MgZrO3 (R-3) by r²SCAN => self-trapping energy of the electron polaron 0.71 eV, electron polaron level depth (E_CBM − ε_pol) 1.94 eV, electron self-trapping energy at a metal or metalloid site 0.71 eV
RbNbOI4 (C2) by r²SCAN => bulk modulus K 9 GPa